formula; symmetry; case; method; remark; integrated spin density summed over all C sites [electrons]; integrated spin density summed over all Ga sites [electrons]; integrated spin density summed over all Si sites [electrons]; integrated spin density summed over all Ti sites [electrons]
4H-SiC; P6_3mc, hexagonal; substitutional titanium on the silicon site complexed with substitutional gallium on the silicon site, 4H polytype, charge 0, spin 1/2, on the hexagonal site of Si and the quasi-cubic site of Si, about Cs symmetry; hybrid DFT (HSE06); probably depends on the cell's size; 0.94; 0.03; 0.03; 0.00